DFT results

Q: What does r2SCAN+rVV10 give for the polar Pca2₁ phase of Hf0.5Zr0.5O2 with 6.25 cat.% Ge ((001) film, -1% biaxial strain, Hf15Zr15Ge2O64 SQS cell, homogeneous polarization switching via the tetragonal phase) (remark: not checked against measurements)?
A: The ΔEsw (switching barrier) is 39.1 meV per formula unit, the energy difference between the reversed and initial states at fixed dopant positions is 10.2 meV per formula unit and the spontaneous polarization Ps (half the switched charge along c) is 48.8 μC/cm².

Task: estimate the DFT-PBEsol result for wurtzite AlN with 83.3% Ga on the cation sublattice (zero stress, single Ga40Al8N48 SQS, lowest-energy unconstrained switching path found, 48 f.u. reversed) (remark: not checked against measurements).
Answer: ΔEsw (switching barrier) 110.3 meV per formula unit